compound; symmetry; functional; volume [Å³/atom]
Ba16Sc7ZrMo8O48; I4/mmm; r2SCAN+U; 13.8
Ag6In; R-3; DFT-r2SCAN; 18.1
TmYPd; Pnma; DFT-r2SCAN; 24.6
SmBiOS2; P4/nmm; r2SCAN+rVV10; 21.8